Calculated properties

β-Si3N4 [P63/m], B on Si's site next to C on Si's site, charge 0, C1 symmetry, local vibrational mode: the 2nd highest of 5; r²SCAN (remark: may lie within the host's longitudinal optical band); change in harmonic vibrational frequency upon ¹⁵N labeling of one ¹⁴N located 1.42 Å from the C of the defect: -4.5 cm^-1
pseudomorphic Ti/Nb(110), 2 monolayers; r²SCAN+rVV10; Φ: 4.11 eV; shortest bond from the contact layer to a substrate Nb atom: 2.87 angstrom; magnitude of the topmost atomic layer's Hirshfeld magnetic moment per atom (spin only): 1.35 μ_B; top-layer d-band centroid relative to the Fermi energy: 1.33 eV
CH2OH(a) → HCHO(a) + H(a) on RhAl(110)-Al/Rh; rev-vdW-DF2 (remark: this method missed its lab check); energy barrier for the surface reaction from the adsorbed initial state: 0.48 eV
hydroxylated monoclinic HfO2(001) surface with a bridging OH density of 7.6 nm⁻², reaction O-Hf(NMe2)3* + H2O → O-Hf(NMe2)2(OH)* + HNMe2 (co-reactant's ligand exchange; following O-H* + Hf(NMe2)4 → O-Hf(NMe2)3* + HNMe2; the grafted Hf is bonded to two O and one OH of the surface), lateral cell area of 1.06 nm²; RPBE//r²SCAN+rVV10 (remark: not checked against measurements); ΔE_ads before reaction (negative if bound): -0.09 eV; ΔE_rxn from the separated reactants to the separated products: -0.78 eV; reaction energy at the most stable site found, from separated reactants to separated products: -1.73 eV; reaction energy excluding product desorption (separated reactants to adsorbed products): -0.47 eV; E_des (product): -0.31 eV
gas-phase dissociation SiCpF⁻ (rearranged) → SiCp⁻ (rearranged) + F; ωB97M-V//ωB97X-D3(BJ) (remark: not checked against measurements; a ground state's spin is unsure; the ion is at best metastable); reaction energy for dissociation at 0 K: 5.71 eV
short-circuited Mo(110)/Hf0.5Zr0.5O2(001)/Mo(110) capacitor with a polar Pca2_1 film, 8-cation-layer monodomain film, cation-ordered, biaxially strained by -1%, sharp interfaces, bcc Mo electrodes strained to the film lattice, P referenced to cubic fluorite; RPBE on r²SCAN+rVV10 geometries (remark: the same calculation in r2SCAN+rVV10 missed its lab check; includes any change in the interface's bonding); n-type SBH difference between polarization states (away from minus toward the electrode): 0.00 eV
wz-Zn0.67Mg0.33O with Y and compensating vacancies on 4.17% and 2.08% of the cation lattice sites, respectively, no applied stress, one SQS realization with cell contents Zn29Mg16Y2O48; PBEsol (remark: not checked against measurements); low-frequency dielectric constant for E ⊥ c, clamped cell: 8.00; static dielectric constant along c at fixed strain: 10.23
ZnEt2 adsorbed on bare TiN(100), adsorbed as the whole molecule, 0.56 per square nanometre; r²SCAN+rVV10; E_def(surface): 0.12 eV; adsorbate strain energy (distortion/interaction analysis): 0.47 eV; interaction energy (E_int) of the distorted fragments, adsorbate and surface: -1.87 eV; non-local van der Waals contribution to the adsorption energy: -0.53 eV
nickel (111) surface with adsorbed CO, lateral cell area: 0.85 nm²; rev-vdW-DF2 (remark: a forced packing, past saturation); work function for an areal density of 15.3 adsorbates per nm²: 7.22 eV; mean Bader charge per adsorbate at 15.3 per nm²: -0.24 e
the reaction H2O* → OH* + H* on Ru(0001); RPBE//rev-vdW-DF2; energy barrier for the surface reaction from the adsorbed initial state: 0.89 eV; saddle-point energy with respect to the gaseous reactant: 0.72 eV
substitutional fluorine impurity (F_O) in amorphous In-Ga-Zn-O of composition In:Ga:Zn = 5:1:3, on a host O site, original nearest neighbours Zn (1.91 Å), Zn (1.98 Å), In (2.16 Å) and In (2.23 Å); DD-PBE0 (remark: a learned potential made the glass; not checked against measurements; one site in one model); ΔE_rxn of O vacancy filling (½F2 reference, charge 0 → +1, EF = EC, negative when favored): -4.12 eV; ΔE_rxn of O vacancy filling (½F2 reference, charge +2 → +1, EF = EC, negative when favored): -4.10 eV
In(CH2)(CH3)2 + CH4 abstraction channel of the gas-phase In(CH3)3 + CH3 reaction; PBE0-D3(BJ)//ωB97X-D3(BJ); enthalpy change of the reaction at 298 K: -19.2 kJ/mol
Ir(CH2CHCH2)(CO)3 adsorbed on Ir(211); rev-vdW-DF2 (remark: some starts fell apart, so it may be short-lived); shortest bond from adsorbate Ir to surface Ir: 2.72 angstrom; shortest C–Ir bond length between adsorbate and surface: 1.95 angstrom; shortest H–Ir bond length between adsorbate and surface: 1.83 angstrom; longest carbon-carbon bond length in the adsorbate: 1.49 angstrom; d(C–H) in the adsorbate: 1.21 angstrom; r_max(Ir–C), adsorbate-internal bonds: 2.17 angstrom
gaseous AuF3⁺, cation of: gold trifluoride; ωB97M-V//ωB97X-D3(BJ); lowest-energy spin multiplicity: 2
O₂Si-back-bonded Si dangling bond near the SiO2/Si(001) interface of model 2, 0.9 Å into the amorphous SiO2 from interface 1, total charge 0, reaction: Si-H + H2O → Si-OH + H2; r²SCAN + harmonic transition-state theory (remark: one path at one site in one model; only H's modes are counted; no tunnelling; not checked against measurements); forward kinetic isotope effect, kH/kD, at 125 °C: 4.5; forward kinetic isotope effect, kH/kD, at 400 °C: 2.7
Si(100)-(2×1):H, one H per surface dimer atom, reaction Si-H* + Hf(MeCp)2Me(OMe) → Si-Hf(MeCp)2(OMe)* + CH4 (ligand exchange on a hydrogen-ended surface), lateral cell area of 1.18 nm²; RPBE//r²SCAN+rVV10 (remark: not checked against measurements; includes a rearrangement after desorption); effective energy barrier including the desorption step (largest climb from any state to any later state): 1.93 eV
gas-phase reaction [B(SMe)3]2 → 2 B(SMe)3; r²SCAN-D4//PBE0-D3(BJ) (remark: not checked against measurements; the dimer is a loose pair); dissociation enthalpy ΔH at 298 K: 29.3 kJ/mol
clean W(110), ordered monolayer of the carboxylic acid C13H26O2 (R-COOH → RCOO* + ½ H2, R = dodecyl); optB88-vdW on rev-vdW-DF2 geometries (remark: this kind of calculation missed its lab check; at one density or more, a carboxylate has bent over, and binds through its carbon too; at one density or more, a packing with broken molecules is lower, so the layer may not last); packing density with the lowest energy per molecule among 3.54, 4.04 and 4.72: 3.54 molecules/nm²
a-Ga2O3, Ga atom (bonded to 4 O; 2.90 Å from the defect) at an O vacancy holding two H (charge +2; as one H on metal and a hydroxyl; the missing O was bonded to 3 Ga; nearest metals Ga at 1.8 Å, Ga at 1.9 Å, Ga at 2.2 Å, Ga at 2.8 Å and Ga at 2.9 Å); r²SCAN (remark: such values missed their lab check; a learned potential made the glass); nuclear quadrupole coupling constant C_Q of ⁷¹Ga: 26.6 MHz; quadrupole asymmetry parameter η: 0.48
amorphous 2:1:2 indium-gallium-zinc oxide, O atom (bonded to 2 In, 1 Ga and 1 Zn; 3.40 Å from the defect) at interstitial H (charge -1; as a hydroxyl; nearest metals Ga at 2.3 Å, In at 2.4 Å, Zn at 2.7 Å, In at 2.7 Å and Zn at 2.8 Å); r²SCAN (remark: not checked against measurements; a learned potential made the glass; it may ionize in a larger cell; metals trap two of the electrons, and in HSE06 such forms are almost never as stable as charge +1; without the cell's charged background, about 0.2 eV higher per unit of positive charge; with the core hole its sign may differ); O 1s binding energy shift in the initial-state approximation, relative to the O mean in the pristine film: 0.04 eV; ΔEB(O 1s, initial state) with respect to the same site in the defect-free cell: -0.05 eV
Sb adsorbed on free-standing single-layer GaS; HSE06; q at EF = E_VBM + Eg/2: 0.00 e; most positive stable charge state: 1 e; lowest accessible stable charge state q: -1 e
(In, P) co-doped rutile TiO2 with 1 In and 1 P on Ti sites in 8 formula units, lowest-energy configuration in the search, zero-stress geometry, symmetry Cm, a ≤ b along the parent rutile axes; r²SCAN+rVV10 (remark: this method missed its lab check; the cell is polar, so this may be a frozen ferroelectric's response; undoped rutile TiO2 comes out much too soft); a-axis soft-mode frequency: 64 cm^-1; soft-mode frequency ωs in the b direction: 64 cm^-1; soft-mode frequency along the c axis: 136 cm^-1; fraction of the a-axis ionic permittivity due to the soft mode: 0.50; relative contribution of the soft mode to the lattice dielectric constant along b: 0.50; ratio of the soft-mode dielectric strength to the ionic permittivity along c: 0.43
the 180° domain wall on (11-20) in wurtzite Al0.833Y0.167N, the armchair inversion boundary, one random arrangement of 240 sites; r²SCAN+rVV10; mean Al bond length in the bulk-like region of a domain: 1.913 angstrom; mean Y bond length in the bulk-like region of a domain: 2.215 angstrom; mean Al bond length at the domain wall: 1.909 angstrom; mean Y bond length at the domain wall: 2.217 angstrom
SiCl2 adsorbed on the α-cristobalite SiO2 (101) surface (4.9 single silanols nm⁻²), coverage 0.61 per nm², reacted: SiOHCl2 (with OH from the surface, on Si); ωB97M-V//r²SCAN+rVV10 (remark: the same calculation in r2SCAN+rVV10 missed its lab check; other products may be lower); reactive adsorption energy from the gas (negative if exothermic): -1.61 eV